DFT results

Q: What does r2SCAN give for interstitial C in 4H-SiC (P63mc) (4H polytype, charge -1, Cs symmetry, atom: the defect's C, with 1 C and 3 Si as neighbours)?
A: The largest wavenumber from the one-atom partial Hessian (rest of the lattice frozen) is 964 cm-1, the Einstein-oscillator wavenumber ν̃_E for one atom vibrating along its second-stiffest axis in an otherwise rigid lattice is 928 cm-1 and the Einstein wavenumber along the softest principal axis (all other atoms fixed) is 575 cm-1.